Calculated properties

Formula & Method & Remark & Energy change on dissociation at 0 K [eV] \\
\hline
breakup of the free negative ion BH(CO)⁻ into B(CO) and H⁻ fragments & ωB97M-V//ωB97X-D3(BJ) & not checked against measurements & 4.82 \\
the gas-phase dissociation Ni(OH)2⁻ → Ni(OH)⁻ + OH & ωB97M-V//ωB97X-D3(BJ) & not checked against measurements; a ground state's spin is unsure & 4.66 \\
B(OH)2⁺ + Cl dissociation pathway of isolated BCl(OH)2⁺ & ωB97M-V//ωB97X-D3(BJ) & not checked against measurements & 0.55 \\
the gas-phase dissociation PtO(OH)⁺ → PtO + OH⁺ & ωB97M-V//ωB97X-D3(BJ) & not checked against measurements; unsure, as CCSD(T) disagrees; the double hybrid and the other functionals disagree & 6.39 \\
gas-phase dissociation InMe2(NHMe)⁺ → InMe(NHMe) + CH3⁺ & ωB97M-V//ωB97X-D3(BJ) & not checked against measurements & 5.13 \\
gas-phase dissociation SiMe2(OH)⁺ → SiMe(OH) + CH3⁺ & ωB97M-V//ωB97X-D3(BJ) & not checked against measurements & 5.82 \\
the gas-phase dissociation V(O)Me⁺ → VMe + O⁺ & ωB97M-V//ωB97X-D3(BJ) & not checked against measurements & 12.23 \\
GaH2⁺ + I dissociation pathway of isolated GaH2I⁺ & ωB97M-V//ωB97X-D3(BJ) & not checked against measurements & 0.95 \\